Simulation summary

Ca7Mn8BTe8O48 in P1
functional: r2SCAN+U
G-modulus: 54 GPa
E: 138 GPa

BPO4NH3 in P1, no. 1
functional: r2SCAN+D4
G-modulus: 31 GPa
E: 75 GPa

ZrRuB in P-62m
functional: r²SCAN
G-modulus: 151 GPa
E: 373 GPa

Rh3RuP3 in Pnma, no. 62
functional: r²SCAN
G-modulus: 67 GPa
E: 183 GPa

ScLiS2 in Pmmn, no. 59
functional: r2SCAN+rVV10
G-modulus: 42 GPa
E: 102 GPa

CoNi2NaO6 in P2/m, no. 10
functional: r2SCAN+U+rVV10
G-modulus: 48 GPa
E: 118 GPa

NiZn2O4 in P4_122, no. 91
functional: r²SCAN
G-modulus: 70 GPa
E: 188 GPa

Hf2Se3 in P6_3/mmc, no. 194
functional: r2SCAN+rVV10
G-modulus: 23 GPa
E: 58 GPa